Simulation summary

Q: What does PBEsol+DMFT give for orthorhombic NbVPt8 (Cmmm)?
A: The maximum long-time d-shell magnetic moment in the paramagnetic phase is 0.380 μ_B, the largest unscreened (instantaneous) d-shell local moment is 1.891 μ_B and the quasiparticle mass renormalization is 1.097.

Q: What does PBEsol+DMFT give for orthorhombic Hf3Ti2In (Cmmm)?
A: The maximum long-time d-shell magnetic moment in the paramagnetic phase is 0.241 μ_B, the largest unscreened (instantaneous) d-shell local moment is 1.649 μ_B and the quasiparticle mass renormalization is 1.122.

Q: What does PBEsol+DMFT give for Mo2O2IBr3 (P1)?
A: The maximum long-time d-shell magnetic moment in the paramagnetic phase is 1.110 μ_B, the largest unscreened (instantaneous) d-shell local moment is 1.974 μ_B and the quasiparticle mass renormalization is 2.411.

Task: estimate the PBEsol+DMFT result for θ-manganese mononitride ((001) plane strained biaxially by +2.4%, remaining dimensions unchanged).
Answer: maximum long-time d-shell magnetic moment in the paramagnetic phase 3.805 μ_B and largest unscreened (instantaneous) d-shell local moment 3.966 μ_B

Task: estimate the PBEsol+DMFT result for triclinic CoHgC4N4Se3S (P1) (lattice fixed to that of CdHgC4N4Se3S).
Answer: maximum long-time d-shell magnetic moment in the paramagnetic phase 2.758 μ_B and largest unscreened (instantaneous) d-shell local moment 2.817 μ_B

Q: What does PBEsol+DMFT give for tetragonal VNi2Zn (P4/mmm)?
A: The maximum long-time d-shell magnetic moment in the paramagnetic phase is 0.340 μ_B, the largest unscreened (instantaneous) d-shell local moment is 1.935 μ_B and the quasiparticle mass renormalization is 1.418.

Q: What does PBEsol+DMFT give for ZnCoP2O7 (P1)?
A: The maximum long-time d-shell magnetic moment in the paramagnetic phase is 2.894 μ_B and the largest unscreened (instantaneous) d-shell local moment is 2.913 μ_B.

Q: What does PBEsol+DMFT give for MnGaSi (I4/mmm) (-2% biaxial strain in the (001) plane)?
A: The maximum long-time d-shell magnetic moment in the paramagnetic phase is 0.287 μ_B, the largest unscreened (instantaneous) d-shell local moment is 1.805 μ_B and the quasiparticle mass renormalization is 1.295.

Q: What does PBEsol+DMFT give for Co2TiSi2 (I4/mmm) (on the lattice of Co2HfSi2)?
A: The maximum long-time d-shell magnetic moment in the paramagnetic phase is 0.177 μ_B, the largest unscreened (instantaneous) d-shell local moment is 1.631 μ_B and the quasiparticle mass renormalization is 1.290.

Task: estimate the PBEsol+DMFT result for V6Sn2O (P-3m1) (on the lattice of Ti6Sn2O).
Answer: maximum long-time d-shell magnetic moment in the paramagnetic phase 0.464 μ_B, largest unscreened (instantaneous) d-shell local moment 2.001 μ_B and quasiparticle mass renormalization 1.649

Task: estimate the PBEsol+DMFT result for tetragonal VAu (P4/nmm) (lattice fixed to that of TiAu).
Answer: maximum long-time d-shell magnetic moment in the paramagnetic phase 1.121 μ_B, largest unscreened (instantaneous) d-shell local moment 2.254 μ_B and quasiparticle mass renormalization 2.232

Q: What does PBEsol+DMFT give for MgMnNi4Au2N2 (I4/mmm) (-1% biaxial strain in the (100) plane) (remark: not the ground state)?
A: The maximum long-time d-shell magnetic moment in the paramagnetic phase is 3.415 μ_B and the largest unscreened (instantaneous) d-shell local moment is 3.597 μ_B.

Task: estimate the PBEsol+DMFT result for tetragonal SrZrCo2 (P4/mmm).
Answer: maximum long-time d-shell magnetic moment in the paramagnetic phase 0.462 μ_B, largest unscreened (instantaneous) d-shell local moment 1.456 μ_B and quasiparticle mass renormalization 1.892

Task: estimate the PBEsol+DMFT result for ScPdF6 (P-1).
Answer: maximum long-time d-shell magnetic moment in the paramagnetic phase 0.891 μ_B and largest unscreened (instantaneous) d-shell local moment 1.149 μ_B

Q: What does PBEsol+DMFT give for tetragonal Ta5Rh (P4/mmm)?
A: The maximum long-time d-shell magnetic moment in the paramagnetic phase is 0.036 μ_B, the largest unscreened (instantaneous) d-shell local moment is 1.256 μ_B and the quasiparticle mass renormalization is 1.013.

Task: estimate the PBEsol+DMFT result for orthorhombic Hf2ZrTiN4 (Cmmm).
Answer: maximum long-time d-shell magnetic moment in the paramagnetic phase 0.131 μ_B, largest unscreened (instantaneous) d-shell local moment 1.426 μ_B and quasiparticle mass renormalization 1.098

Task: estimate the PBEsol+DMFT result for wolframite-type indium vanadate (P2/c) (P = 3 GPa).
Answer: maximum long-time d-shell magnetic moment in the paramagnetic phase 0.000 μ_B and largest unscreened (instantaneous) d-shell local moment 1.454 μ_B

Task: estimate the PBEsol+DMFT result for Mo3Te5Se (R3).
Answer: maximum long-time d-shell magnetic moment in the paramagnetic phase 0.071 μ_B and largest unscreened (instantaneous) d-shell local moment 1.812 μ_B

Q: What does PBEsol+DMFT give for rhombohedral VSe2 (vanadium diselenide) (R3m) (P = 4 GPa)?
A: The maximum long-time d-shell magnetic moment in the paramagnetic phase is 0.531 μ_B, the largest unscreened (instantaneous) d-shell local moment is 1.865 μ_B and the quasiparticle mass renormalization is 1.534.

Q: What does PBEsol+DMFT give for trigonal Co2In2Ge (P-3m1)?
A: The maximum long-time d-shell magnetic moment in the paramagnetic phase is 0.203 μ_B, the largest unscreened (instantaneous) d-shell local moment is 1.381 μ_B and the quasiparticle mass renormalization is 1.422.

Q: What does PBEsol+DMFT give for cubic Ni3SnN (Pm-3m) (+1.5% equibiaxial strain in (111))?
A: The maximum long-time d-shell magnetic moment in the paramagnetic phase is 0.076 μ_B, the largest unscreened (instantaneous) d-shell local moment is 1.018 μ_B and the quasiparticle mass renormalization is 1.318.

Q: What does PBEsol+DMFT give for monoclinic Ba4ZnCuO6 (C2/m)?
A: The maximum long-time d-shell magnetic moment in the paramagnetic phase is 0.776 μ_B and the largest unscreened (instantaneous) d-shell local moment is 0.916 μ_B.

Q: What does PBEsol+DMFT give for rhombohedral Mn4SSeTe2 (R3m) (lattice fixed to that of Zn4SSeTe2)?
A: The maximum long-time d-shell magnetic moment in the paramagnetic phase is 4.346 μ_B and the largest unscreened (instantaneous) d-shell local moment is 4.404 μ_B.

Q: What does PBEsol+DMFT give for tetragonal ZrCoNiSi2 (I-4m2)?
A: The maximum long-time d-shell magnetic moment in the paramagnetic phase is 0.389 μ_B, the largest unscreened (instantaneous) d-shell local moment is 1.379 μ_B and the quasiparticle mass renormalization is 1.476.